Calculated properties

crystal; symmetry; case; method; remark; result
the reaction RuCp2* → Ru(cyclo[CCHCHCHCH])(Cp)* + H* on Ru(10-15) precovered with 11.8 H per nm²; -; 1.69 nm² cell; RPBE//rev-vdW-DF2; -; energy of the transition state relative to the gas-phase reactant 1.15 eV
HBr-adsorbed bixbyite Y2O3(111) (9.3 HBr/nm², initially bare); -; 1.94 nm² surface cell; RPBE//r²SCAN+rVV10; a rebuilt layer, which a real surface needn't reach; shift of the vacuum level from the unmodified surface (against the potential deep in the slab) 1.34 eV
H_i near a-SiO2 on β-Ga2O3(010); -; on the a-SiO2 side, 1.6 Å from interface 2, bonds: 1 O at charge +1, 1 Ga at charge -1; HSE06; "one site in one model; includes a wider rearrangement of the stack; its depth differs with its charge; this method missed its lab check"; "transition level above valence band of β-Ga2O3 (+1/-1) 3.39 eV; transition level below conduction band of β-Ga2O3 (+1/-1) 0.80 eV; transition level above valence band of amorphous SiO2 (+1/-1) 3.19 eV; transition level below conduction band of amorphous SiO2 (+1/-1) 4.28 eV"
H-covered cubic TaN(100) at a coverage of 2.6 H atoms/nm², starting from the clean surface; -; removal of one surface atom as TaH(g), 0.77 nm² surface cell; rev-vdW-DF2//r²SCAN+rVV10; "not checked against measurements; an upper bound; r2SCAN+rVV10's magnetism here may be an artefact; the starting surface has a lower form"; removal energy (at the easiest site found, with any ligands taken from the surface) 9.06 eV
amorphous gallium zinc oxide with an atomic Ga:Zn ratio of 1:2; -; O atom (bonded to 4 Zn at 1.96 to 2.00 Å), pristine, quenched model 4; r²SCAN with semicore states; "such values missed their lab check; a learned potential made the glass"; quadrupole coupling C_Q of ¹⁷O 2.20 MHz
amorphous In-Zn oxide (In:Zn = 1:1); -; "O atom (bonded to 4 Zn; 2.72 Å from the defect) at interstitial H (charge -1; as H on metal; nearest metals Zn at 1.6 Å, In at 1.9 Å, Zn at 2.2 Å, In at 3.2 Å and In at 3.2 Å)"; r2SCAN; "not checked against measurements; a learned potential made the glass; usually not the lowest form at this charge; without the cell's charged background, about 0.2 eV higher per unit of positive charge; with the core hole its sign may differ"; "initial-state O 1s binding-energy shift (relative to its element's mean in the defect-free film) 0.20 eV; initial-state O 1s binding-energy shift (relative to the same atom without the defect) -0.20 eV"
Zr (zirconium); P6_3/mmc; under (0001)[2-1-10] shear, all other stress components relaxed; PBEsol; -; "true shear stress (at 15.2% shear strain) 2.37 GPa; true shear stress (at 17.5% shear strain) 2.32 GPa; true shear stress (at 21% shear strain) 2.00 GPa"
gas-phase dissociative ionization e⁻ + SnMe(OMe)2 → Sn(OMe)2 + CH3⁺ + 2 e⁻; -; -; CCSD(T)//ωB97X-D3(BJ); not checked against measurements; thermochemical threshold energy at 0 K 10.54 eV
A-lanthanum oxide; -; silicon-oxygen pair (Si_La–O_i), charge +2, spin 1/2, about Cs symmetry, nucleus: O with 1 O at 1.32 Å and 5 La at 2.58 to 3.20 Å, 1.32 Å from the atom with the most spin; r²SCAN on HSE06 geometries; in a test radical the isotropic part was over 25% off the all-electron value; "isotropic ¹⁷O hyperfine coupling a -47.6 MHz; axial ¹⁷O hyperfine coupling b (A∥ = a + 2b) -61.2 MHz"
Sn at the Σ3 (111)[1-10] symmetric tilt grain boundary in fcc Rh; -; most stable site, one solute atom per 0.75 nm²; r2SCAN; -; "shortest Sn-Rh distance from the solute 2.72 Å; Bader charge of the Sn solute 0.92 e; Voronoi volume of the Sn solute 14.4 Å³"
OH-terminated α-cristobalite SiO2(101) with 4.9 OH nm⁻² as single silanols; -; "reaction O-SiH2(NMe2)* + NH3 → O-SiH2(NH2)* + HNMe2 (co-reactant's ligand exchange; following O-H* + SiH2(NMe2)2 → O-SiH2(NMe2)* + HNMe2; the grafted Si is bonded to one O of the surface), 1.63 nm² supercell"; transition-state theory on r²SCAN+rVV10; "this method missed its lab check on barriers; a higher saddle may lie on the way"; "log10 of the rate constant of crossing the barrier in s⁻¹ (from the adsorbed state, 300 °C) 4.2; log10 of the rate constant of crossing the barrier in s⁻¹ (from the adsorbed state, 400 °C) 5.1"
β-gallium oxide; C2/m; iridium on the gallium site (Ir_Ga), 6-fold O-coordinated Ga site, mean distance 2.00 Å, total magnetic moment 2 μB for q = +2 and 1 μB for q = +1; HSE06; such energies were too low in their lab check; "vertical emission energy if radiative (electron capture at charge +2) 2.37 eV; vertical photoionization energy (electron release from charge +1) 3.90 eV"
SiH3N(CH3)2(ads) → SiH2N(CH3)2(ads) + H(ads) on Si-terminated CoSi2(111), iPr-amd-precovered at 1.3 nm⁻²; -; 1.49 nm² cell, iPr-amd: N,N'-diisopropylacetamidinate; harmonic transition-state theory on rev-vdW-DF2; "this method missed its lab check on clean surfaces' barriers; it may split as it lands; may be too fast, as any rise to the separated fragments isn't counted"; "log10 of the forward rate constant in s⁻¹ (200 °C) 7.5; log10 of the forward rate constant in s⁻¹ (300 °C) 8.4; log10 of the forward rate constant in s⁻¹ (400 °C) 9.0"
a-Hf2Si2O5N2; -; reaction Si-N + H2 → Si-H + H-N of one molecule with one Si-N bond, site-averaged over 3 representative bonds; r²SCAN+rVV10; "this method missed its lab check on reaction energies; a learned potential made the glass; the search is unsure in glasses with a metal; many such bonds gave no path; at some sites the attacked bond doesn't fully break"; reaction energy (from the free gas and the empty glass, negative if favourable) 1.33 eV
amorphous gallium zinc oxide with an atomic Ga:Zn ratio of 5:1; -; "O atom (neighbours Ga at 1.84 Å (which has 4 O), Zn at 2.04 Å (3 O), Zn at 2.06 Å (4 O), Zn at 2.10 Å (5 O); 2.65 Å from the defect) at an O vacancy (charge 0; the missing O was bonded to 1 Ga and 2 Zn; nearest metals Ga at 1.5 Å, Zn at 1.6 Å, Zn at 2.5 Å, Ga at 3.2 Å and Ga at 3.5 Å), broadening = 1 eV, energy calibrated to expt. ZnO peak"; r²SCAN with a full core hole; "such values missed their lab check; a learned potential made the glass"; peak energy of the O K-edge absorption (5th of 5 peaks) 546.5 eV
amorphous indium gallium zinc oxide with an atomic ratio of In:Ga:Zn = 1:3:6; -; Ga atom (bonded to 4 O at 1.84 to 1.87 Å), pristine, quenched model 7; LAK on r²SCAN geometries; "such values missed their lab check; a learned potential made the glass"; quadrupole coupling C_Q of ⁷¹Ga 15.3 MHz
BN; F-43m; La on B's site, charge +2; HSE06; from a small supercell, whose images affect the defect strongly; "on-site force constant of La (softest direction) 31.4 eV/Å²; on-site force constant of La (intermediate direction) 31.4 eV/Å²; on-site force constant of La (stiffest direction) 69.3 eV/Å²"
clean m-ZrO2(001); -; "C atom (in C5H7O2; bonded to H and 2 C) of reacted acetylacetone (enol) (split into C5H7O2 (on Zr) and H (on O)), coverage = 0.93/nm2"; PBEsol ΔSCF on r²SCAN+rVV10 geometries; "not checked against measurements; the surface is metastable, as it has a lower form; other products may be lower"; core-level C 1s binding-energy shift (relative to C bonded to H and 2 C in gaseous Hacac) 0.12 eV
otherwise clean InAs(001)-β2(2×4); -; "reaction AsH2C(CH3)3(g) + CH3* → AsHC(CH3)3* + CH4(g) (exchange with a surface group; the molecule's H atom bonds to the surface group's C atom, and the rest of the molecule stays on the surface) at a surface In atom at the trench's edge, a neighbouring As bears H, 2.96 nm² cell"; r²SCAN+rVV10; -; "H-C distance at the transition state (a bond that the reaction forms) 1.46 Å; As-H distance at the transition state (a bond that the reaction breaks) 1.84 Å; In-C distance at the transition state (a bond that the reaction breaks) 2.38 Å; lower bound on the transition state's imaginary frequency 1196 cm-1"
the product complex of the gas-phase ligand exchange WH3Cl3 + SiH4 → WH4Cl2 + SiH3Cl; -; singlet; r²SCAN-D4//ωB97X-D3(BJ); not checked against measurements; enthalpy at 298 K relative to the separated reactants 20.7 kJ/mol
HfO2 (polar orthorhombic, No. 29) doped with Sr and W on 6.25% and 6.25% of the cation sites respectively; -; σ = 0, Hf28Sr2W2O64 SQS (one configuration), monodomain, direction 1 = longest axis, direction 3 = +P defined from the fluorite structure; LDA; not checked against measurements; "elastic constant C11 380 GPa; elastic constant C22 388 GPa; elastic constant C33 369 GPa; elastic constant C23 136 GPa; elastic constant C13 126 GPa; elastic constant C12 156 GPa"
reaction NiCp2* → Ni(Cp)* + (Cp)* on Ni/Si-terminated NiSi(111) precovered with 1.3 (Cp) per nm²; -; surface cell area 1.54 nm²; rev-vdW-DF2; "this method missed its lab check on clean surfaces' barriers; any barrier to entering the layer is left out; the saddle is mainly another motion than the bond's breaking"; energy of the transition state relative to the gas-phase reactant -0.42 eV
scission of surface-bound HfH(NH) into surface-bound HfH and NH on the Hf/N termination of HfN(100); -; -; optB88-vdW//rev-vdW-DF2; the same calculation in rev-vdW-DF2 missed its lab check; activation barrier from the adsorbed reactant 2.33 eV
the transition state of the gas-phase oxidative addition CuI + CH3CH2I → Cu(C2H5)I2; -; triplet path; ωB97X-D3(BJ); -; "C-I distance (breaking bond) 2.28 Å; C-I Mayer bond order (breaking bond) 0.73; Cu-C distance (forming bond) 4.34 Å; Cu-C Mayer bond order (forming bond) 0.13; Cu-I distance (forming bond) 2.48 Å; Cu-I Mayer bond order (forming bond) 0.88"
unpassivated Ir(111) surface; -; reaction RuO4 → RuO3* + O* (dissociative adsorption), 1.02 nm² surface cell; r²SCAN+rVV10; not checked against measurements; "adsorption energy before reaction (negative if bound) -3.40 eV; reaction energy (from the separated reactants to the product) -3.47 eV; reaction energy (from the separated reactants to the product, at the best site found) -4.02 eV"
an extra Mo atom in borophosphosilicate glass with three B and two P to 14 Si; -; Fermi level at mid-gap; r2SCAN; "not checked against measurements; the glass is a bond-switching model; no lower charge was tried"; most stable charge state 0.00 e
monoclinic HfO2(-111), starting from the bare surface, with 2 F put in place of O at 3.1 per nm²; -; recoil ejection of HfF from the surface, kick away from the surface along its normal, on HfF as a whole incl. bridging ligands, 4 Hf-O, 2 Hf-F and 1 F-Hf anchoring bonds, Hf 1.78 Å below the topmost atom, 1.31 nm² cell, 0 K; HSE06 on r²SCAN geometries; not checked against measurements; frozen-atom removal energy (to take neutral HfF far away with every atom frozen) 21.79 eV
HN(CH3)2 adsorbed on Al/Cu-terminated η2-CuAl(001) (axes b < c < a); -; -; optB88-vdW//rev-vdW-DF2; the same calculation in rev-vdW-DF2 missed its lab check; "adsorption energy (negative if bound) -1.46 eV; formation energy (against CH4(g), NH3(g) and H2(g)) 0.42 eV"
m-phase ZrO2 (P21/c) containing yttrium at 6.25% and tungsten at 3.12% of all cations; -; zero external stress, random alloy modelled by one Zr29Y2WO64 SQS; r²SCAN+rVV10; -; "mean Bader charge of Y 2.24 e; mean Bader charge of Zr 2.68 e; mean Bader charge of W 3.13 e; mean Bader charge of O -1.33 e"
clean RuO2(110) surface with an adsorbed Zn_3 cluster; -; lowest-energy non-flat-lying structure; PBEsol; "the slab's magnetism may be an artefact; the heaped form may be barely stable, or a saddle"; "shortest Zn-Zn distance within the cluster 2.37 Å; shortest distance to a surface O atom 1.91 Å; net Bader charge on the cluster 1.03 e; net Hirshfeld spin moment on the cluster 0.0 μB; adhesion energy against the free cluster frozen in this shape (positive if bound) 2.00 eV"
ScAl; Pm-3m; self-supporting film (orientation (110), thickness 0.95 nm), 4-layer slab at 300 K, current in the [1-10] direction; r2SCAN; not checked against measurements; "ballistic conductance per width (Fermi level shifted by -0.2 eV) 3.86 G₀/nm; ballistic conductance per width (Fermi level shifted by -0.1 eV) 4.50 G₀/nm; ballistic conductance per width (Fermi level shifted by +0.1 eV) 5.29 G₀/nm; ballistic conductance per width (Fermi level shifted by +0.2 eV) 5.67 G₀/nm"
Ni3Sn4; C2/m; isotypic with Ni3Sn4 (b < c < a, β = 105°), stretched along [001] with all other stresses free to relax; r2SCAN; not checked against measurements; engineering tensile strain at the peak stress 10 %